Task: estimate the r²SCAN+D4 result for a neutral Cd vacancy (next to 4 S) in Cd4S3Se (space group Pmm2) (32-atom cell) (remark: doubtful: the moment doesn't fit the electron count, so bands are partly filled on this k-mesh).
Answer: total spin magnetic moment of the cell 0.889 μ_B and largest local spin magnetic moment μ_spin 0.144 μ_B

Task: estimate the DFT (PBEsol) result for tetragonal InGa₂Sb₃ (space group I-4m2, No. 119).
Answer: second-order elastic constant C44 32.78 GPa, Poisson's ratio (Voigt–Reuss–Hill average) 0.272, empirically estimated Vickers hardness 3.903 GPa, vL (polycrystal) 3.836 km/s, polycrystalline transverse sound velocity 2.146 km/s and Debye temperature ΘD from the average sound velocity 227.5 K

Task: estimate the DFT (LDA) result for a 2D form of 2H-WSSe (space group P6₃mc, No. 186) (2 layers).
Answer: electron band mass 0.60 m₀

Task: estimate the r²SCAN+SOC result for the (100) surface of TaW2Si6 (space group C2/m) (15.8 Å film).
Answer: DOS near EF (about ±0.2 eV) 0.380 states/eV per atom

Q: What does DFT (LDA) give for a 2D form of rhombohedral ScSbSe₂Te (space group R3m, No. 160) (1 layer) (remark: doubtful)?
A: The conduction band minimum below the vacuum level is 5.09 eV.

Task: estimate the DFT (PBEsol) result for CdHgSe2 (space group P3m1).
Answer: unit-cell edge length a 4.329 Å, lattice constant c 7.065 Å, ρ_calc 6.819 g/cc, mean distance to the closest neighbouring atom 2.647 Å and mean interatomic distance between selenium and its 4 nearest neighbouring atoms 2.651 Å

Q: What does HSE03 give for a sheet of Pb2Pt2S3Se5 (remark: doubtful)?
A: The E_vac − E_VBM is 6.20 eV.

Task: estimate the DFT (PBE) result for an oxygen-on-carbon substitution (OC) in rhombohedral HfWCGe (space group R3m, No. 160) (1 in 7).
Answer: DOS near EF (about ±0.4 eV) 0.480 states/eV per atom

Q: What does MACE-MPA-0 (machine-learned potential) give for the (100) surface of ScNbB2 (space group Pmn21) (9.5 Å film)?
A: The E_surf is 2.32 J/m^2.

Q: What does revPBE give for the trigonal niobium hemicarbide (10-10) surface (space group P-3m1, No. 164) (16.3 Å film)?
A: The calculated bandgap is 0.00 eV.
In experiments on bulk NbC0.5 (alloy, orthorhombic), the band gap is 0 eV (a metal, no gap).

Task: estimate the DFT (PBE) result for the (001) surface of TaAl12 (space group Im-3) (3.8 Å film).
Answer: vacuum work function 4.24 eV

Task: estimate the rVV10 result for Re substituting for Mo in WMoS3Se (space group P3m1) (1 in 4) (remark: doubtful: it includes the strain energy of another functional's geometry).
Answer: energy of substitution 1.82 eV

Q: What does DFT (PBEsol) give for the cubic Co₃Cu (111) surface (space group Pm-3m, No. 221) (8.2 Å film)?
A: The largest local spin magnetic moment μ_spin is 1.792 μ_B.

Q: What does rSCAN give for a 2D form of hexagonal MoSeTe (space group P6₃mc, No. 186) (2 layers) (remark: doubtful)?
A: The conduction band minimum below the vacuum level is 3.51 eV.

Task: estimate the r²SCAN+D4 result for trigonal Al₂NP (space group P3m1, No. 156) (remark: doubtful: it includes the strain energy of another functional's geometry).
Answer: ΔEf -0.83 eV atom⁻¹

Q: What does DFT (PBE) give for a neutral vacancy on the oxygen sublattice (VO) (next to 1 O, 1 Pb and 2 Ru) in orthorhombic PbRu₃O₈ (space group Cmmm, No. 65) (24-atom cell)?
A: The average displacement of first-nearest-neighbor atoms away from the defect site is -0.259 Å and the greatest distance moved by any host atom is 0.806 Å.

Task: estimate the rev-vdW-DF2 result for a neutral C vacancy (site 1 of 2) in C (space group C2/m) (36-atom cell) (remark: doubtful: the moment doesn't fit the electron count, so bands are partly filled on this k-mesh).
Answer: total spin magnetic moment of the cell 0.937 μ_B and largest local spin magnetic moment μ_spin 0.143 μ_B

Q: What does vdW-DF2 give for a sheet of HfSeTe (space group P3m1) (3 layers)?
A: The DOS near EF (about ±0.2 eV) is 0.182 states/eV per atom.

Q: What does DFT (PBEsol) give for the (0001) surface of Fe2O3 (space group R-3c) (8.9 Å film)?
A: The DOS near EF (about ±0.2 eV) is 0.833 states/eV per atom, the spin polarisation near the Fermi level is -79.72 % and the largest local spin magnetic moment μ_spin is 3.639 μ_B.

Q: What does optB88-vdW give for the orthorhombic AuGa (001) surface (space group Pnma, No. 62) (9.7 Å film) (remark: doubtful)?
A: The DOS near EF (about ±0.2 eV) is 0.473 states/eV per atom.

Task: estimate the rev-vdW-DF2 result for an arsenic-on-selenium substitution (AsSe) (site 3 of 3) in trigonal ordered WS₀.₅Se₁.₅ (space group P3m1, No. 156) (8.33% As) (remark: doubtful: the moment doesn't fit the electron count, so bands are partly filled on this k-mesh).
Answer: total spin magnetic moment of the cell 0.591 μ_B and largest local spin magnetic moment μ_spin 0.072 μ_B

Q: What does PW91 give for the hexagonal tantalum monosulfide (11-20) surface (space group P-6m2, No. 187) (9.8 Å film) (remark: doubtful: it includes the strain energy of another functional's geometry)?
A: The E_surf is 1.05 J/m^2.

Task: estimate the DFT (PBE) result for monoclinic ordered WTaSe₀.₅S₀.₅Te₃ (space group Pm, No. 6) (remark: doubtful: it relaxed to a cell whose proportions differ from the given one's by over 8%).
Answer: V/N 27.6 Å3/atom

Q: What does DFT (PBEsol) give for hexagonal ordered Ge₁.₅Sn₁.₅N₄ (space group P-6, No. 174)?
A: The ρ_calc is 5.723 g/cc, the mean distance to the closest neighbouring atom is 1.904 Å, the unit-cell edge length a is 8.415 Å, the lattice constant c is 3.246 Å and the mean interatomic distance between tin and its 4 nearest neighbouring atoms is 2.026 Å.